Simulation summary

[LAK on r2SCAN geometries] amorphous InGaZnO₄ with a low mass density of 5.53 g cm⁻³, O atom (bonded to 1 In, 1 Ga and 1 Zn; 3.74 Å from the defect) at interstitial H (charge +1; as a hydroxyl; nearest metals Zn at 2.4 Å, Ga at 2.5 Å, Ga at 2.5 Å, In at 2.6 Å and In at 3.0 Å) (remark: such values missed their lab check; a learned potential made the glass): ¹⁷O quadrupole coupling C_Q (eQV_zz/h) = 5.26 MHz
[LAK on r2SCAN geometries] amorphous InZnO_x (In/Zn = 1/3), O atom (bonded to 1 In and 3 Zn at 1.97 to 2.46 Å), pristine structure from quench run 1 (remark: such values missed their lab check; a learned potential made the glass): ¹⁷O quadrupole coupling C_Q (eQV_zz/h) = 4.24 MHz
[r2SCAN with semicore states] amorphous 4:2:3 indium-gallium-zinc oxide, O atom (bonded to 2 In and 1 Zn at 1.94 to 2.06 Å), pristine structure from quench run 5 (remark: such values missed their lab check; a learned potential made the glass; the sign means little, as η is near 1): ¹⁷O quadrupole coupling C_Q (eQV_zz/h) = -5.40 MHz
[LAK on r2SCAN geometries] amorphous 3:2:1 indium-gallium-zinc oxide, O atom (bonded to 2 In, 1 Ga and 1 Zn; to 1 In, 1 Ga and 1 Zn without the defect; 3.49 Å from the defect) at interstitial H (charge +1; as a hydroxyl; nearest metals Ga at 2.4 Å, Ga at 2.7 Å, In at 2.8 Å, Ga at 3.1 Å and Ga at 3.4 Å) (remark: such values missed their lab check; a learned potential made the glass): ¹⁷O quadrupole coupling C_Q (eQV_zz/h) = -2.92 MHz
[r2SCAN meta-GGA] amorphous 5:1:3 indium-gallium-zinc oxide, O atom (bonded to 2 In and 2 Zn; 2.84 Å from the defect) at an O vacancy (charge +2; the missing O was bonded to 1 Ga and 2 Zn; nearest metals Zn at 2.4 Å, Ga at 2.5 Å, Zn at 2.7 Å, Zn at 3.0 Å and Zn at 3.4 Å) (remark: such values missed their lab check; a learned potential made the glass; includes a lasting rearrangement of the glass): ¹⁷O quadrupole coupling C_Q (eQV_zz/h) = -1.59 MHz, asymmetry parameter of the nuclear quadrupole interaction = 0.64
[HSE06 on r2SCAN geometries] amorphous In-Ga-Zn oxide (In:Ga:Zn = 2:2:1), O atom (bonded to 1 In and 2 Ga; 2.86 Å from the defect) at interstitial H (charge +1; as a hydroxyl; nearest metals Ga at 2.3 Å, Ga at 2.5 Å, Ga at 2.5 Å, In at 2.6 Å and Zn at 3.0 Å) (remark: such values missed their lab check; a learned potential made the glass): ¹⁷O quadrupole coupling C_Q (eQV_zz/h) = 5.55 MHz
[r2SCAN meta-GGA] amorphous In-Ga-Zn oxide (In:Ga:Zn = 2:1:1), O atom (bonded to 1 In and 2 Ga; 2.82 Å from the defect) at an O vacancy holding two H (charge 0; as two H on metals; the missing O was bonded to 3 In and 1 Zn; nearest metals In at 2.0 Å, In at 2.2 Å, In at 2.3 Å, Zn at 3.1 Å and Ga at 3.6 Å) (remark: such values missed their lab check; a learned potential made the glass): ¹⁷O quadrupole coupling C_Q (eQV_zz/h) = 4.75 MHz, asymmetry parameter of the nuclear quadrupole interaction = 0.46
[r2SCAN meta-GGA] amorphous GaZnO_x (Ga/Zn = 1/5), O atom (bonded to 1 Ga and 3 Zn; 2.80 Å from the defect) at an O vacancy holding two H (charge 0; as two H on metals; the missing O was bonded to 4 Zn; nearest metals Zn at 1.7 Å, Zn at 1.8 Å, Zn at 2.8 Å, Zn at 2.9 Å and Zn at 3.7 Å) (remark: such values missed their lab check; a learned potential made the glass): ¹⁷O quadrupole coupling C_Q (eQV_zz/h) = 2.40 MHz, asymmetry parameter of the nuclear quadrupole interaction = 0.69